Calculated properties

At the rMS-RPBEl level, tellurium(IV) oxide (C2/c, monoclinic) (remark: doubtful: it includes the strain energy of another functional's geometry) shows an energy of formation of -0.9 eV per atom. Experimentally, TeO2 (P41212) has a formation enthalpy of -77.69 kcal/mol, or -1.123 eV/atom (298 K).
At the DFT (PBEsol) level, Ag3PTe4 (P-43m, cubic) shows an energy of formation of 0.1 eV per atom.
At the RPA@r2SCAN level, SbGaH6 (Fm-3m, cubic) shows an energy of formation of 0.5 eV per atom.
At the r2SCAN meta-GGA level, Zn8S6TeSe (Pm, monoclinic) shows an energy of formation of -0.9 eV per atom.
At the r2SCAN meta-GGA level, Lu8Fe2InGa5 (I4/mmm, tetragonal) shows an energy of formation of -0.4 eV per atom.
At the PBEsol+D3 level, K3NaAu2Sb2 (Pm, monoclinic) (remark: doubtful: it includes the strain energy of another functional's geometry) shows an energy of formation of -0.4 eV per atom.
At the r2SCAN meta-GGA level, Ge3Si3C4 (Imm2, orthorhombic) shows an energy of formation of 0.3 eV per atom.
According to r2SCAN+D4, In3GaS4 (P3m1, trigonal) has an energy of formation of -0.7 eV per atom.